| Crystal | Space group | Functional | Remark | Result |
|---|---|---|---|---|
| cubic ordered Cs0.5K0.5TaO3 | Fm-3m, cubic | r²SCAN | doubtful | hole conductivity effective mass (directional harmonic mean) 1.456 m_0 |
| hexagonal TiGaB | P-6m2, hexagonal | MACE-MPA-0 (machine-learned potential) | - | V/N 12.3 Å³/atom |
| orthorhombic CoPt2 | Immm, orthorhombic | PBEsol | - | density of states N(E) averaged over approximately EF ± 0.2 eV 0.977 states/eV per atom; Fermi-surface average of vF 3.797 10⁵ m/s; near-EF spin polarization -36.89 %; largest local spin magnetic moment μ_spin 1.950 Bohr magnetons |
| tetragonal BaMg2AuZn | I4mm, tetragonal | r²SCAN+rVV10 | - | V/N 25.1 Å³/atom |